DFT results

At the LDA level, Zn2SSe [P3m1] (+1.5% biaxial strain in the (0001) plane) shows a lowest q = 0 optical phonon frequency ν_opt (minus sign if imaginary) of 63.16 1/cm, an average electronic part of the relative permittivity of 6.675 and a directionally averaged long-wavelength refractive index of 2.584.
According to r2SCAN, MoReO₅ [Cc, monoclinic] (at 2 GPa) (remark: doubtful: the average over energy may be far from the value at the Fermi level itself, and can even change the other way) has an electronic density of states near the Fermi level (within about 0.4 eV) of 0.348 states/eV per atom.
At the r2SCAN level, VTiO₄ [Pmc2₁, orthorhombic] (remark: doubtful: it includes the strain energy of another functional's geometry) shows an E_f of -2.91 eV per atom.
According to r2SCAN+rVV10, CdPbSe₂ [P6̄m2, hexagonal] (on the lattice of PbZnSe2) has an electronic density of states near the Fermi level (within about 0.2 eV) of 0.371 states/eV per atom.